Calculated properties

layered hexagonal (held flat) ZnO with Li on 25% of the cation sites and In on 25% of the cation sites, stress-free, one quasi-random Zn24Li12In12O48 cell by r2SCAN+rVV10 → average Bader charge per Zn atom 1.29 e, average Bader charge per Li atom 0.90 e, average Bader charge per In atom 1.86 e, average Bader charge per O atom -1.34 e
sapphire (aluminium oxide), point defect Ni_i, charge +1, spin 1/2, about Ci symmetry, nucleus: Ni with 6 O at 2.01 to 2.13 Å and 2 Al at 2.18 Å, part of the defect and with the most spin by r2SCAN on HSE06 geometries → atomic spin population (Voronoi partitioning) 0.882 electrons
tetragonal rutile stannic oxide, N_O-N_O associate, q = -1, S = 1/2, approximate Cs symmetry by DD-PBE0 on HSE06 geometries → total spin population on the N atoms 0.96 electrons, total spin population on the O atoms 0.06 electrons, total spin population on the Sn atoms -0.02 electrons
gas-phase ion-pair formation e⁻ + TiCl3(Me-amd) → TiCl2(Me-amd)⁺ + Cl⁻ + e⁻, Me-amd: N,N'-dimethylacetamidinato by r2SCAN-D4//ωB97X-D3(BJ) (remark: not checked against measurements) → thermochemical threshold Eth(0 K) 6.62 eV
ferroelectric orthorhombic hafnium dioxide, Al_Hf-Al_Hf associate, charge -1, spin 1/2, about C1 symmetry, nucleus: Hf with 7 O at 2.05 to 2.33 Å, 3.48 Å from the atom with the most spin by HSE06 (remark: this charge is never the stable one; the electron may be partly the host's own; the isotropic part lacks core polarization) → hafnium-177 hyperfine interaction tensor eigenvalue closest to zero -4.68 MHz, ¹⁷⁷Hf principal hyperfine coupling constant (middle by magnitude) -5.38 MHz, largest-magnitude principal value of the ¹⁷⁷Hf hyperfine tensor -5.51 MHz
the reaction SiHCl3* → SiCl3* + H* on Ru/Si-terminated CsCl-type RuSi(110) precovered with 6.2 CO per nm², 0.97 nm² cell by RPBE//rev-vdW-DF2 (remark: DFT didn't follow the whole path; the reactant is unbound in this method, so this means little) → energy barrier for the surface reaction from the adsorbed initial state 0.81 eV
Si0.5Ge0.5(100)-(2×1), with one Cl on each dimer atom, Si atom (in C6H16NSi; bonded to 2 H and N, and to Cl of the surface) of reacted SiH3(NiPr2) (split into C6H16ClNSi (with Cl from the slab, with no bond to the surface) and H (on Ge)), coverage 0.82 per nm² by PBEsol ΔSCF on r2SCAN+rVV10 geometries (remark: its lab check passed, but had no case like this; one random arrangement of the alloy; other products may be lower) → BE(Si 2p3/2) relative to E_vac of the surface prior to adsorption (single-line experimental calibration) 106.26 eV, XPS chemical shift of Si 2p3/2 from the substrate component 0.89 eV
RuO4 adsorbed on the clean β-Si3N4(0001) surface, undissociated, 0.67 molecules/nm² by rev-vdW-DF2//r2SCAN+rVV10 (remark: not checked against measurements; not fully relaxed; the surface is metastable, as it has a lower form) → adsorption energy, defined as E(adsorbate/surface) − E(surface) − E(free adsorbate) -5.60 eV
protolysis of CpIn by CH3CH2OH in the gas phase, giving In(CH3CH2O) and cyclopentadiene by PW6B95-D3(BJ)//ωB97X-D3(BJ) → H(products) − H(reactants) at 298 K 76.6 kJ/mol
boron nitride (BN) in F-43m, point defect H_i, spin magnetic moments of 1 and 0 μB in charge states 0 and -1, respectively, metastable in charge state -1 by r²SCAN (remark: this method missed its lab check) → (0/−) acceptor level above the valence band 4.65 eV, (0/−) acceptor level below the conduction band 0.35 eV
PtCu3 in Pm-3m, (100)-oriented surface, L1_2 structure, 18.4 Å slab relaxed in a 1×1 surface cell, cleaved between planes 1.84 Å apart, Cu+Pt terminated on one side and Cu on the other, Cu-terminated side, Cu atom 1.78 Å below the topmost atom by r²SCAN → vertical shift from the bulk lattice site (positive towards the vacuum) 0.01 Å, magnitude of the lateral shift from the unrelaxed bulk position 0.00 Å, net Bader charge 0.24 e, minimum Cu-Cu distance 2.562 Å
OH-terminated α-cristobalite SiO2(101) with 4.9 single Si-OH groups per nm², band of the symmetric Hf-O stretch of O bonded to two Hf (mixed with the Hf-N stretch of N bonded to two C and Hf; Hf-O stretch of OH bonded to two Hf; one mode per cell) at the reacting site after the step Hf-O-H* + Hf(NMe2)4 → Hf-O-Hf(NMe2)3* + HNMe2 (earlier: HfCl4 binds at O-H and loses Cl as HCl, then H2O replaces the grafted group's Cl with OH, releasing HCl (three times)), cell covering 1.6 square nanometres by r2SCAN+rVV10 (remark: not checked against measurements; the product may have lower forms) → infrared intensity per cell for polarization perpendicular to the surface 3.5 km/mol
rutile GeO2 in P42/mnm, Zn on Ge's site, charge +1, spin 3/2, about C2h symmetry, nucleus: O with 2 Ge at 1.93 to 1.95 Å and 1 Zn at 2.06 Å, with the most spin, mean of 2 alike by r2SCAN on HSE06 geometries → ¹⁷O quadrupolar coupling constant CQ -4.97 MHz, atomic spin population (Voronoi partitioning) 0.585 electrons
a-ZrO2 on a-Al2O3, O atom (bonded to 2 Al at 1.79 to 1.98 Å and 1 Zr at 2.04 Å; 4.8 Å from the defect's centre; 0.2 Å into the amorphous Al2O3 from the interface) at an O vacancy (charge 0; 0.9 Å into the amorphous Al2O3 from the interface) in a stack by PBEsol ΔSCF on HSE06 geometries (remark: atoms' shifts narrowly missed their lab check; one small model of the interface; includes a wider rearrangement of the stack) → ΔEB(O 1s) relative to the same atom in the defect-free system 0.13 eV, O 1s chemical shift due to initial-state effects, relative to the same atom in the defect-free system 0.15 eV, final-state contribution to the O 1s core-level shift relative to the same atom without the defect -0.02 eV
In-Ga-Zn oxide (amorphous, 10:1:1 metal atomic ratio), O atom (bonded to 3 In at 2.08 to 2.14 Å), no defects, quench #6 by r2SCAN with semicore states (remark: such values missed their lab check; a learned potential made the glass; the sign means little, as η is near 1) → ¹⁷O C_Q -5.16 MHz
a layer of atomic F on the Si-terminated IrSi(011) surface, axes b < a < c, 5.1 F atoms/nm² by RPBE on rescaled rev-vdW-DF2 geometries (remark: the same calculation in rev-vdW-DF2 missed its lab check on pure metals) → average adsorption energy per F atom relative to HF(g) − ½ H2(g), negative if exothermic -1.39 eV
neutral hydrolysis in water of the Zr–O bond in the Zr silicate cluster model Zr(OSiH3)2(OH)–OSiH3, extra explicit H2O: 3, medium: pure water, reaction: hydrolysis by ωB97M-V/C-PCM//B3LYP-D4 (remark: this method missed its lab check; includes the metal's uptake of water; the metal may hold too few waters; forms with a further bridge, which can be much lower, were left out) → ΔG of the reactant complex vs. separated reactants (25 °C) -46.7 kJ/mol, Gibbs energy of the activated complex for zirconium–oxygen bond rupture minus that of the isolated reactants at 25 °C 19.5 kJ/mol, Gibbs energy ΔG of the post-reactive complex relative to the reactants at infinite separation (25 °C) -16.1 kJ/mol
In-Ga-Zn oxide (amorphous, 2:1:3 metal atomic ratio), Zn atom (bonded to 4 O; 2.87 Å from the defect) at an O vacancy holding two H (charge +2; as one H on metal and a hydroxyl; the missing O was bonded to 4 In; nearest metals In at 2.2 Å, In at 2.2 Å, In at 2.5 Å, Zn at 3.0 Å and In at 3.1 Å) by r²SCAN (remark: not checked against measurements; a learned potential made the glass; includes a lasting rearrangement of the glass; without the cell's charged background, about 0.2 eV higher per unit of positive charge; with the core hole its sign may differ) → initial-state Zn 1s core-level binding energy shift relative to the Zn average in the defect-free film 0.06 eV, Zn 1s binding energy shift without final-state effects, relative to the same atom in the absence of the defect 0.05 eV
thermal atomic layer deposition of Cu on Cu(111) using [CuI]3 and N2H4, doses: 10 Pa for 2 s then 100 Pa for 10 s, with 5 s purges by a mean-field microkinetic model on RPBE//rev-vdW-DF2 (worse than guessing on published processes) (remark: this model missed its lab check; growth may be false or begin too cold, as the functionals may put it too far downhill; no growth of Cu) → net areal density of Cu atoms added per cycle at 100 °C 0.00 atoms/nm², net areal density of Cu atoms added per cycle at 200 °C 0.00 atoms/nm²
wurtzite CdS, space group P6₃mc (No. 186), doped with I at 1.39% of the S sites (2.8×10^20 cm^-3), ordered neutral dopants, r2SCAN+rVV10 lattice parameters of the pristine host, spin-orbit coupling neglected by TASK on r2SCAN geometries (remark: not checked against measurements) → Fermi level relative to the conduction band minimum of the undoped host at the same electron concentration with a jellium background 0.574 eV
niobium interstitial in amorphous Ru37Ta37N26, seeded in the largest open-volume sites and relaxed, site-averaged by RPBE on r2SCAN geometries (remark: the same calculation in r2SCAN missed its lab check; a learned potential made the glass; single hops understate the barrier to diffusion) → lowest single-hop migration barrier 1.65 eV, saddle-point energy of the lowest-barrier hop relative to bulk Nb 1.75 eV
the transition state of the gas-phase ligand exchange Mo((CH3)3CN)2(N(CH3)2)2 + SiH(CH3)3 → MoH((CH3)3CN)2(N(CH3)2) + Si(CH3)3(N(CH3)2), singlet path by ωB97X-D3(BJ) → imag. freq. (abs. value) 92 cm⁻¹, Mo–Si bond length (additional bond between the reactants) 3.01 Å, Mo–Si Mayer BO (additional inter-reactant bond) 0.15, Hirshfeld fragment charge (first reactant) 0.10 e
the reaction Ni(CH2CHCH2)(Cp)* + H* → Ni(Cp)* + CH3CHCH2* on Al-terminated NiAl(100) by RPBE//rev-vdW-DF2 (remark: this method puts whole depositions too far uphill) → ΔE of reaction with adsorbates at infinite separation -1.55 eV
bixbyite indium sesquioxide, N_O-V_In associate, 6-fold O-coordinated In site, mean distance 2.19 Å, total magnetic moment 1 μB for q = +3 and 0 μB for q = +2 by HSE06 (remark: it has rearranged away from the named sites; one charge is never the lowest (negative U); the same atoms are lower as another defect; from an extrapolated curve; such barriers missed their lab check, and real ones can be far lower) → nonradiative electron capture barrier in the Marcus approximation, charge state +3 before capture 0.45 eV